Simulation summary

crystal	space group	case	observed	functional	remark	result
Al2S2Se	Cc	-	-	r2SCAN+SOC	-	formation energy -1.18 eV/atom
YSBr	Pmmn	-	-	MACE-MPA-0 (machine-learned potential)	doubtful: it includes the strain energy of another functional's geometry	formation energy -2.10 eV/atom
Al2O6PbZr	P-3m1, No. 164	-	-	r2SCAN	-	hole mass (harmonic mean over directions) 1.512 m_e
Ge2Lu2O7	Fd-3m, No. 227	at the lattice parameters of Lu2Si2O7	-	HSE06+BSE	doubtful	binding energy of the lowest direct exciton 0.563 eV; refractive index at 589 nm with excitons 2.025
IrZn6	Fm-3m	-	-	PBEsol	-	calculated band gap 0.00 eV
Cu2GaInTi2	P-6m2, No. 187	at the lattice parameters of Ti2Pd2InGa	-	HSE06	-	density of states within about 0.2 eV of the Fermi level 0.484 states/eV per atom
C2SiTi	P-4m2, No. 115	[001] axis strained uniaxially by +2%	-	LDA	doubtful: the gap is so narrow that the bands may be crossed or inverted	calculated band gap 0.09 eV
AlAsHNa	P63mc, No. 186	at 12 GPa	-	PBEsol	without LO-TO splitting	highest zone-center phonon 1770 cm-1
SrMgZn2H4F4	Cmmm	-	-	HSE06	-	highest zone-centre vibration of the computed cell 1761 cm⁻¹
V3W2	Fmmm, No. 69	-	-	PBEsol	without LO-TO splitting	highest zone-center phonon 272 cm-1
Nb3Ta2	Fmmm, No. 69	-	-	rev-vdW-DF2	-	density of states within about 0.2 eV of the Fermi level 1.484 states/eV per atom
Ba2ZnH6	P-3m1	-1.2% biaxial strain in the (0001) plane	-	PBEsol	-	energy relative to the unstrained cell 1.363 meV/atom; mean in-plane stress, positive in tension -1.450 GPa
Se2Te2VW	P3m1, No. 156	-	-	rVV10	-	volume 23.8 Å³/atom
BiO2Y2	I4/mmm, No. 139	(100)-plane biaxial strain: +1.2%	-	PBEsol	-	volume 19.9 Å³/atom
MoN2Ta	Pmm2, No. 25	-	-	MACE-MPA-0 (machine-learned potential)	without LO-TO splitting	highest zone-center phonon 568 cm-1
CoPtH6	R-3	-	-	LDA	-	magnetic moment 0.09 μB/atom
HfO6ScTa	P42nm, No. 102	[100] axis strained uniaxially by +1.5%	-	PBEsol	-	static dielectric constant 33.6
Cd2MgTe4Zn	Cm, No. 8	-	-	PBEsol	-	electron effective mass 0.09 m_e
S2Te2TiW	P3m1, No. 156	-	-	HSE06	doubtful: it includes the strain energy of another functional's geometry	formation energy -0.71 eV/atom
CsF6FrPb2	Fm-3m, No. 225	(111)-plane biaxial strain: -1.6%	-	PBEsol	without LO-TO splitting	highest zone-center phonon 425 cm-1
S2TeZn3	I-4m2, No. 119	-	-	r2SCAN	-	electron effective mass 0.17 m_e
CaCuMgSi2	I-4m2	on the lattice of CaAgMgSi2	-	MS-PBEl	-	calculated band gap 0.00 eV
Pd2MgCu3	P4/mmm	-	-	BEEF-vdW	-	density of states within about 0.2 eV of the Fermi level 0.325 states/eV per atom
Ti4W5	P-3m1, No. 164	-	-	rMS-RPBEl	-	density of states within about 0.2 eV of the Fermi level 1.299 states/eV per atom
Al3Rh	Cmcm, No. 63	at the lattice parameters of AgAl3	-	r2SCAN	-	calculated band gap 0.00 eV
CGe7	P3m1, No. 156	-	-	PBEsol	-	formation energy 0.34 eV/atom
SeZn	R3m, No. 160	-	SeZn (F-43m): static permittivity 9.1 (unclamped)	PBEsol	doubtful	static dielectric constant 10.1
Ag3Pt5	Amm2, No. 38	-	-	PBEsol	-	lattice constant a 4.644 Å; lattice constant b 5.513 Å; lattice constant c 9.727 Å; density 17.32 g/cm³; mean distance to the nearest neighbour 2.727 Å; mean distance from Ag to its 12 nearest neighbours 2.809 Å
AsGa3InNP2	Pmm2, No. 25	+3% (001) biaxial strain, out-of-plane dimension fixed	-	CAM-B3LYP	-	calculated smallest direct gap 2.988 eV
SSeSi	P2/m, No. 10	-	-	PET-OMat-S+D3(BJ) (machine-learned potential)	-	volume 19.8 Å³/atom
Al2AsGa2PSb2	Amm2, No. 38	-	-	SevenNet-0 (machine-learned potential)	-	bulk modulus 54 GPa
VWCN	P3m1	-0.8% uniaxial strain along [11-20]	-	rev-vdW-DF2	-	density of states within about 0.2 eV of the Fermi level 0.214 states/eV per atom; mean Fermi velocity 2.708 10⁵ m/s